DFT results

Q: What does AM05 give for Ba3Ag2Sn2 in C2/m (remark: doubtful: it includes the strain energy of another functional's geometry)?
A: The ΔH_f is -0.51 eV per atom.